Simulation summary

With r2SCAN, we obtain for a tetragonal PtLa2O2(001) slab (space group I4/mmm) (terminated by half a plane of Pt, with La beneath) a perpendicular relaxation of the outermost platinum atoms away from the slab's central plane of -0.37 Å.

Calculations on the (113) surface of In2SnBi2 (space group C2/m) (ending in In (out of InBi) over Bi (out of InBi) and In) with r²SCAN+rVV10 yield a perpendicular relaxation of the outermost indium atoms away from the slab's central plane of -0.56 Å.

Calculations on the (100) surface of Ir2MnGa (space group Fm-3m) (ending in half a plane of MnGa over 2 Ir) with r2SCAN yield a perpendicular relaxation of the outermost gallium atoms away from the slab's central plane of -0.22 Å and a perpendicular relaxation of the outermost manganese atoms away from the slab's central plane of -0.03 Å.

With r2SCAN, we obtain for a tetragonal InAu2Zr2(110) slab (space group P4/mbm) (terminated by half a plane of In, with Zr beneath) a perpendicular relaxation of the outermost indium atoms away from the slab's central plane of -0.05 Å.

Calculations on a triclinic Bi2O9S2(001) slab (space group P-1) (O-terminated, with O and O beneath) with r2SCAN yield a perpendicular relaxation of the outermost oxygen atoms away from the slab's central plane of -0.14 Å.

Calculations on a tetragonal ordered Ga0.5Al0.5P(001) slab (space group I-42d) (terminated by half a plane of P, with GaAl beneath) with r2SCAN yield a perpendicular relaxation of the outermost phosphorus atoms away from the slab's central plane of 0.00 Å.

With r²SCAN+U, we obtain for an orthorhombic Cr2SiO4(111) slab (space group Fddd) (Cr-terminated, with O beneath) a perpendicular relaxation of the outermost chromium atoms away from the slab's central plane of -0.72 Å.

With r2SCAN, we obtain for an orthorhombic NiNbP2(001) slab (space group Pnma) (P-terminated, with Ni beneath) a perpendicular relaxation of the outermost phosphorus atoms away from the slab's central plane of -0.08 Å.

With r2SCAN, we obtain for a brannerite-type V2ZnO6(100) slab (terminated by half a plane of Zn, with O beneath) a perpendicular relaxation of the outermost zinc atoms away from the slab's central plane of -0.79 Å.

With r²SCAN+rVV10, we obtain for the (10-17) surface of Ba4CaS5 (space group R-3m) (ending in half a plane of S over Ba, S, Ba, S and Ca) a perpendicular relaxation of the outermost sulfur atoms away from the slab's central plane of 0.05 Å.

With r2SCAN, we obtain for the (001) surface of Ba2InIrO6 (space group C2/m) (ending in half a plane of In over O) a perpendicular relaxation of the outermost indium atoms away from the slab's central plane of 0.17 Å.

With r2SCAN, we obtain for an orthorhombic ZnPtY(001) slab (space group Pnma) (Zn-terminated, with Pt beneath) a perpendicular relaxation of the outermost zinc atoms away from the slab's central plane of -0.07 Å.